Computed values

Cu(OCN)2 (C2/m) by r2SCAN+rVV10 (remark: the magnetic order is undecided) => maximum local magnetic moment 0.64 μB, saturation magnetic polarisation J_s 0.14 T, energy change from FM to the most stable non-FM ordering 0.0 meV per magnetic atom
Al1 Mn2 Rh4 Si1 (#141) by r²SCAN => maximum local magnetic moment 3.80 μB, saturation magnetic polarisation J_s 1.00 T, spin polarization ratio at the Fermi energy (absolute value) 52 %, energy change from FM to the most stable non-FM ordering 103 meV per magnetic atom
TlCoF6 (Fm-3m) by r2SCAN+U => maximum local magnetic moment 3.12 μB, saturation magnetic polarisation J_s 0.00 T, energy change from FM to the most stable non-FM ordering -34 meV per magnetic atom
CuMn2F6 (P21/c) by r2SCAN+U => maximum local magnetic moment 4.21 μB, saturation magnetic polarisation J_s 0.00 T, energy change from FM to the most stable non-FM ordering -38.9 meV per magnetic atom